DFT results

DFT-HSE06 run on orthorhombic AlNi2YSr2O7 (Ima2) finished: high-frequency dielectric constant = 3.73, index of refraction (n) = 1.93, birefringence δ = 0.090, sub-bandgap reflectance = 0.101, electronic contribution to the polarizability = 19.0 Å³ per formula unit